First-principles data

formula	space group	system	theory	remark	result
hafnon (HfSiO$_{4}$)	-	hydrogen–boron complex (H$_{\mathrm{i}}$–B$_{\mathrm{Si}}$), charge +1, spin 1/2, about C1 symmetry, nucleus: O with 1 B at 1.55 Å and 2 Hf at 2.33 to 2.46 Å, with the most spin	HSE06 hybrid DFT	-	atomic p spin population ρ$_{p}$ (PAW sphere) 0.678 electrons
otherwise H-saturated Ge(110)	-	reaction SnH3* + H* → SnH2* + H2(g) (elimination from an adsorbed fragment; the group's H leaves with the other site's H) at two bonded surface atoms (Ge-SnH3 and Ge-H), lateral cell area of 1.36 nm²	r2SCAN+rVV10	not checked against measurements	ΔE to the non-interacting products (reaction energy) 1.22 eV; surface reaction energy excluding product desorption 1.15 eV; desorption energy of the gaseous product 0.08 eV
AlSc	Pm-3m, #221	vacancy-assisted osmium migration, substituting for Al, as a complex with a vacant Al site	PBEsol on r2SCAN geometries	the same calculation in r2SCAN missed its lab check	activation energy of diffusion at a fixed vacancy concentration 2.71 eV
gaseous Ge(OH)4	-	name: tetrahydroxygermane	binary-encounter-Bethe (BEB) theory on G0W0 levels//ωB97X-D3(BJ)	not checked against measurements	electron ionization (EI) cross-section peak energy 91 eV
O_i near the SiO$_{2}$/Si$_{0.5}$Ge$_{0.5}$(001) interface, Si$_{0.5}$Ge$_{0.5}$ coherently strained to Si	-	1.7 Å deep in Si$_{0.5}$Ge$_{0.5}$ from interface 1, bonded to 2 Si in the 0 charge state and to 3 Si in the -2 state	TASK	one site in one model; shallow levels aren't counted	stable charge state across the Si$_{0.5}$Ge$_{0.5}$ band gap 0.00 e
gaseous Pd(MeCp)(allyl)⁻	-	doublet, rearranged, anion of: (allyl)(methylcyclopentadienyl)palladium	ωB97X-D3(BJ)	-	d$_{min}$(Pd–C) 2.104 Å
interstitial H near the interface of SiO2 on GaN(1-100)	-	0.1 Å into the amorphous SiO2 from interface 1, bonded to 1 O at charge +1, bonded to 1 Si at charge -1	HSE06 hybrid DFT	one site in one model; one charge is only metastable; the H stays a proton, with its electrons on the stack's own atoms; its depth differs with its charge; this method missed its lab check; includes rebonding	optical (vertical) defect level for charge 0 → +1, referenced to the valence band edge of GaN 0.46 eV; Franck-Condon shift in the final state of the 0 → +1 charge transition 3.01 eV; configuration-coordinate difference ΔQ between the +1 and 0 charge states 10.5 amu^½ Å
reaction Rh(MeCp)(chd)* → Rh(chd)* + (MeCp)* on Rh(211) precovered with 7.9 NH per nm²	-	1.78 nm² cell, chd: 1,3-cyclohexadiene	harmonic transition-state theory on RPBE//rev-vdW-DF2	getting through the layer probably has a higher barrier; may be too fast, as any rise to the separated fragments isn't counted; the reactant is unbound in this method, so this means little	log10 of the forward rate constant in s⁻¹ at 200 °C -12.0; log10 of the forward rate constant in s⁻¹ at 300 °C -8.0; log10 of the forward rate constant in s⁻¹ at 400 °C -5.2
[LaF$_{2}$(OH)(H$_{2}$O)$_{4}$](aq)	-	singlet, capped octahedral	ωB97M-V/SMD//B3LYP-D4 with 12 explicit outer waters	-	sum of IAO charges on the outer-shell water molecules -0.18 e
amorphous In-Zn oxide (In:Zn = 1:3)	-	O vacancy holding one H (charge 0; as H on metal; the missing O was bonded to 4 Zn; nearest metals Zn at 1.9 Å, Zn at 2.1 Å, Zn at 2.1 Å, Zn at 2.7 Å and Zn at 3.3 Å)	HSE06 on r2SCAN geometries	not checked against measurements; a learned potential made the glass; the structure isn't a minimum in HSE06; it may ionize in a larger cell; this form is never the stable one in HSE06	In, Ga and H hyperfine-induced ESR width (SD of the full spectrum about its centre) 13.7 mT; standard deviation of the full EPR spectrum due to In, Ga and H hyperfine splittings excluding the largest-contributing nucleus 7.9 mT; spin delocalization (participation ratio, fraction of the ~150-atom cell) 0.049
gas-phase dissociative ionization e⁻ + MoCl(NCMe)2 → MoCl(NCMe) + MeCN⁺ + 2 e⁻	-	NCMe: acetonitrile	ωB97M-V//ωB97X-D3(BJ)	not checked against measurements; unsure, as CCSD(T) disagrees; a ground state's spin is unsure	0 K thermochemical limit for the reaction 13.60 eV
GeS$_{2}$ (amorphous)	-	one H2O molecule, single-cell bottleneck, center-to-nearest-atom distance 2.58 Å in the pristine glass, closest approach 2.44 Å between H and S, evaluated at the transition state	r2SCAN+rVV10	a learned potential made the glass; what the saddle joins is unconfirmed; the barrier is only a lower bound for its path; one of the path's saddles is unconfirmed, so the barrier may be too low; a lower path may be missing	largest harmonic wavenumber of the guest species with the host immobilized 3760 cm-1; 2nd highest harmonic frequency of the guest (host atoms fixed) 3650 cm-1; 3rd highest harmonic vibrational wavenumber of the guest in the rigid glass 1580 cm-1; 4th highest harmonic vibrational wavenumber of the guest in the rigid glass 410 cm-1; 5th highest harmonic vibrational wavenumber of the guest in the rigid glass 350 cm-1; 6th highest harmonic vibrational wavenumber of the guest in the rigid glass 220 cm-1
clean TiN(100) surface	-	Cl atom (bonded to Ti of the surface) of reacted SiH3Cl (split into SiH3 (on N and Ti) and Cl (on Ti)), at a coverage of 0.86/nm²	r2SCAN+rVV10	other products may be lower	adsorbate–surface Cl–Ti bond length 2.45 Å; height z (z = 0 at the top heavy atom of the adsorbate-free surface) 2.4 Å
single Ag adatom at a type-A step edge (square microfacet) of Ti(0001)	-	-	RPBE	the same calculation in r2SCAN+rVV10 missed its lab check on barriers	upper-terrace diffusion barrier (hopping) 0.047 eV; hop barrier for an adatom attached at the step's foot, moving along the step 0.175 eV; E$_{a}$ for step descent by hopping (initial state at the upper step edge) 0.452 eV; saddle-point energy for hopping down the step relative to the terrace-diffusion saddle point 0.469 eV; activation energy for step descent via the exchange mechanism, starting at the upper edge 0.683 eV; ES barrier for descent by exchange, E$_{saddle}$(step) − E$_{saddle}$(terrace) 0.699 eV
clean InAs(001)-β2(2×4)	-	reaction Si2H6(g) → SiH3* + SiH3* (dissociative adsorption; SiH3 goes to the In atom and SiH3 to the As atom) at a threefold atom at the trench's edge and the dimer atom that it bears (bare In and bare As), lateral cell area of 2.96 nm²	transition-state theory on rev-vdW-DF2//r2SCAN+rVV10	r2SCAN+rVV10 missed its lab check on barriers	base-10 logarithm of the per-site rate (s⁻¹, per free site) of barrier crossing from the gas at 1 Torr and 400 °C -6.1; base-10 logarithm of the per-site rate (s⁻¹, per free site) of barrier crossing from the gas at 1 Torr and 550 °C -4.6; base-10 logarithm of the per-site rate (s⁻¹, per free site) of barrier crossing from the gas at 1 Torr and 700 °C -3.6; log10(k/s⁻¹) from the adsorbed state at 400 °C 1.4; log10(k/s⁻¹) from the adsorbed state at 550 °C 3.3; log10(k/s⁻¹) from the adsorbed state at 700 °C 4.7
amorphous Ga-Zn oxide (Ga:Zn = 1:1)	-	Ga atom (bonded to 4 O; 3.24 Å from the defect) at an O vacancy holding two H (charge 0; as two H on metals; the missing O was bonded to 2 Ga and 1 Zn; nearest metals Ga at 1.8 Å, Ga at 2.1 Å, Zn at 2.1 Å, Ga at 3.5 Å and Zn at 3.7 Å)	HSE06 on r2SCAN geometries	such values missed their lab check; a learned potential made the glass	⁷¹Ga NMR quadrupolar coupling parameter C_Q -16.2 MHz
the gas-phase dissociation Co(CO)2(NO)(NCMe) → Co(CO)2(NCMe) + NO	-	NCMe: acetonitrile	ωB97M-V//ωB97X-D3(BJ)	not checked against measurements; spin-contaminated	BDE(0 K) 1.44 eV
rock salt Zn0.67Mg0.33O with Se on 4.17% of the anion sites	-	stress-free, Zn$_{32}$Mg$_{16}$O$_{46}$Se$_{2}$ SQS supercell, one configuration	HSE06 on r2SCAN+rVV10 geometries	the same calculation in r2SCAN+rVV10 missed its lab check	energy relative to the wurtzite phase 179.5 meV per formula unit
vacant Ga site near the interface of pseudomorphic Al$_{0.25}$Ga$_{0.75}$N on GaN(0001)	-	4.2 Å into the GaN from interface 2, the N face, (000-1), of GaN against Al0.25Ga0.75N, at a site bonded to 4 N, Fermi level at the VBM of GaN, against α-Ga	HSE06 hybrid DFT	one site in one model; the defect moves or rebonds away from this site; includes a wider rearrangement of the stack; a hybrid's energy for a metal is a doubtful reference; not checked against measurements	ΔE$_{f}$, charge state +3 5.30 eV
(100)-oriented Si$_{0.5}$Ge$_{0.5}$ with a 2×1 surface whose dimer atoms each carry one F	-	etch step (*Si)GeF3 + *Ge-F → *Si + *Ge + GeF4(g) (GeF4 leaving, with a neighbour's F; once the site has reacted with 2 F2), at the Ge that starts bonded to F at 1.70, F at 1.76, F at 1.76, F at 2.27 and Si at 2.37 Å, whose 2.37 Å bond breaks, 1.22 nm² cell	r2SCAN+rVV10	this method missed its lab check on desorption; may include the relief of strain in an etched pit; one random arrangement of the alloy	reaction energy E$_{rxn}$ with the separated products as the final state 1.77 eV; desorption energy of the gas-phase product 0.54 eV
a-In-Zn-O (cation ratio In:Zn = 1:5)	-	O atom (bonded to 4 Zn; 3.97 Å from the defect) at interstitial H (charge +1; as a hydroxyl; nearest metals Zn at 2.4 Å, Zn at 2.4 Å, Zn at 2.6 Å, Zn at 2.6 Å and In at 2.7 Å)	r2SCAN meta-GGA	not checked against measurements; a learned potential made the glass; without the cell's charged background, about 0.2 eV higher per unit of positive charge; with the core hole its sign may differ	initial-state chemical shift of the O 1s binding energy from its mean in the defect-free film 0.15 eV; O 1s BE shift (initial state only, same atom, defective minus pristine) 0.12 eV
amorphous HfO$_{2}$ with 6.7 F atoms/nm²	-	C atom (bonded to 2 O and C) of intact adsorbed acetic acid, at a coverage of 0.84/nm²	r2SCAN ΔSCF on r2SCAN+rVV10 geometries	not checked against measurements; one small patch, and a learned potential made the glass; the surface is metastable, as it has a lower form; at best metastable, as a reacted form is lower; a bond of the surface opens	ΔBE_initial-state(C 1s) vs. C bonded to 2 O and C in AcOH(g) 2.00 eV
OH-terminated α-cristobalite SiO$_{2}$(101) bearing 4.9 single Si–OH groups per square nanometer	-	N atom (in C12H29HfN3; bonded to 2 C and Hf; N-C 1.38 to 1.46 Å, N-Hf 2.10 Å) of the adsorbed product of the step O-Hf(NEt2)3* + H → O-Hf(NEt2)2(NEtCHMe)* + H2 (earlier: Hf(NEt2)4 binds at O-H and loses NEt2 as HNEt2), at a coverage of 0.61/nm²	HSE06 ΔSCF on r2SCAN+rVV10 geometries	not checked against measurements; the product may have lower forms	nitrogen 1s core-electron binding-energy shift relative to N bonded to 2 C and Hf in gaseous Hf(NEt2)4 0.73 eV
clean Ir(111) surface	-	band of the C-H stretch of CH bonded to two C and Ir (the higher in wavenumber of 2 such; 4 modes per cell) at the reacting site before the step C5H5* + H* → CpH (earlier: CpH dissociates at a bond to H), A$_{cell}$ = 1.0 nm²	r2SCAN+rVV10	-	mean length of the bonds involved in the stretch 1.084 Å; k$_{∥}$ (Cartesian, interatomic, along the bond) 33.0 eV/Å²
α-Al2O3	R-3c	Zr on Al's site, neutral, 1 unpaired electron	r2SCAN + T-matrix	not checked against measurements; leaves out scattering by the defect's spin or reorientation	first (lowest) phonon-scattering resonance frequency, from phase shifts, whether sharp or broad 4.2 THz
a-Ga-Zn-O (cation ratio Ga:Zn = 1:2)	-	Zn atom (bonded to 4 O; 3.07 Å from the defect) at an O vacancy holding two H (charge 0; as two H on metals; the missing O was bonded to 1 Ga and 3 Zn; nearest metals Ga at 1.8 Å, Zn at 2.1 Å, Zn at 2.2 Å, Zn at 3.1 Å and Zn at 3.2 Å)	HSE06 on r2SCAN geometries	such values missed their lab check; a learned potential made the glass; includes a lasting rearrangement of the glass	nuclear quadrupole coupling constant C_Q of ⁶⁷Zn 12.9 MHz
a-Ga-Zn-O (cation ratio Ga:Zn = 2:1)	-	O atom (bonded to 2 Ga and 1 Zn; 2.81 Å from the defect) at interstitial H (charge -1; as H on metal; nearest metals Ga at 1.7 Å, Ga at 1.8 Å, Zn at 2.7 Å, Zn at 3.0 Å and Ga at 3.1 Å)	LAK on r2SCAN geometries	such values missed their lab check; a learned potential made the glass; usually not the lowest form at this charge	nuclear quadrupole coupling constant C_Q of ¹⁷O 4.94 MHz
unsupported 6-cation-layer (100) slab cleaved from ferroelectric o-HfO$_{2}$ (Pca21)	-	samarium substituted for hafnium in the outermost cation layer, 2 Sm and 1 oxygen vacancy per 51 Å² (1×2) cell, bare surfaces, polar axis along c	r2SCAN+rVV10	this method missed its lab check; the doped film is only metastable; the doped film is only metastable with the dopants in the middle; includes a rearrangement of a face with the dopants in the middle	samarium segregation energy relative to the mid-slab position, negative values favorable -0.937 eV per Sm
β-Ga$_{2}$O$_{3}$	-	rhodium substituting for gallium, Ga site type: 6 × O at mean 2.00 Å, spin polarization 2 μB at q = +2 and 1 μB at q = +1	DD-r2SCAN	such values missed their lab check	structural relaxation energy of the q = +2 state from the atomic positions of the q = +1 state 0.74 eV; Huang–Rhys factor for lattice relaxation after the charge-state change +1 → +2, evaluated in charge state +2 15; effective phonon energy ħΩ in charge state +2, along the +2/+1 configuration coordinate 41 meV; structural relaxation energy of the q = +1 state from the atomic positions of the q = +2 state 0.79 eV; Huang–Rhys factor for lattice relaxation after the charge-state change +2 → +1, evaluated in charge state +1 15; effective phonon energy ħΩ in charge state +1, along the +2/+1 configuration coordinate 43 meV
InAlP2 (P-4m2) with Zn on 12.5% of the In sites (1.4×10²¹ cm⁻³)	-	ordered alloy, periodic array of neutral dopants, at the undoped r2SCAN lattice, no spin-orbit coupling	r2SCAN meta-GGA	not checked against measurements	depth of E$_{F}$ below the valence-band edge for rigid undoped-host bands with the same hole count 0.297 eV; Fermi-level density of states N(E$_{F}$) for the same number of holes in rigid host bands 9.4e+21 per eV per cm³
the reaction Si2H6* + I* → SiH3SiH2* + HI* on Si-terminated tetragonal MoSi2(112) precovered with 5.6 I per nm²	-	1.24 nm² cell	harmonic transition-state theory on optB88-vdW//rev-vdW-DF2	the same calculation in rev-vdW-DF2 missed its lab check on clean surfaces' barriers; the surface itself rearranges; the layer rearranges into a higher form than its reference, and a lower one may exist; the search may have missed a lower arrangement of the layer	log10 of the forward rate constant in s⁻¹ at 200 °C, per site at unit coverages -3.1; log10 of the forward rate constant in s⁻¹ at 300 °C, per site at unit coverages -0.5; log10 of the forward rate constant in s⁻¹ at 400 °C, per site at unit coverages 1.4; log10 of the reverse reaction rate per site in s⁻¹ at unit coverages and 300 °C 4.0
solid Cu4(C3H9O3P)4(O2CCF3)4 (C3H9O3P has SMILES COP(OC)OC)	-	molecular crystal, space group P-1, 2 formula units per primitive cell, an ordered model of a disordered crystal	PBE0-D4//rev-vdW-DF2	the same calculation in rev-vdW-DF2 missed its lab check on differences between like compounds; melting and decomposition are ignored; this method overstates metal-organics' vapor pressures, on average over tenfold	decadic logarithm of the saturation pressure p$_{sat}$ in Pa at 125 °C 0.5